Computed values

Compound & Symmetry & Theory & Result & measured \\
\hline
CaZrGeO₅ & P1̄ & the study of doping limits (r2SCAN, against HSE06's band edges) & n-type doping limit below the conduction band minimum 1.27 eV; p-type pinning level E_pin − E_VBM 1.63 eV & - \\
VAu₄ & I4/m & DFT (r2SCAN) & net magnetic moment μ 0.00 Bohr magnetons per atom & saturation moment per atom 0.2 μB (approximate, one of several experimental values) \\